First-principles data

Q: What does DFT (PBE) give for PrB6 (praseodymium hexaboride) (space group Pm-3m)?
A: The volumetric mass density is 4.79 g cm⁻³, the formation energy with respect to competing phases is -93 meV per atom and the total DOS at the Fermi energy is 0.11 per eV per atom.
Measurements on PrB6 (Pm-3m) find a density of 4.85 g/cm³ (cubic, CsCl type).

Q: What does DFT (PBE) give for ZnPt2Tb (space group P6_3/mmc)?
A: The volumetric mass density is 13.39 g cm⁻³, the formation energy with respect to competing phases is -40 meV per atom and the total DOS at the Fermi energy is 0.38 per eV per atom.

Task: estimate the r2SCAN meta-GGA result for CoV (space group Pm-3m).
Answer: volumetric mass density 7.57 g cm⁻³, formation energy with respect to competing phases -48 meV per atom, atomization energy per atom 4.85 eV per atom and total DOS at the Fermi energy 0.42 per eV per atom

Q: What does r2SCAN meta-GGA give for Rh3Ca2Si (space group R-3m)?
A: The volumetric mass density is 6.76 g cm⁻³, the formation energy with respect to competing phases is -14 meV per atom, the atomization energy per atom is 4.93 eV per atom and the total DOS at the Fermi energy is 0.43 per eV per atom.